Task: estimate the hybrid DFT (HSE06) result for potassium hexafluorotantalate(V) (Fm3̄m).
Answer: computed minimum direct band gap 8.79 eV, computed band gap with SOC 8.64 eV and computed min. direct gap (incl. SOC) 8.64 eV

Q: What does r2SCAN+rVV10 give for FrFe₂S₃ (Cmcm)?
A: The ΔE to next VB (same spin) is 0.00 eV.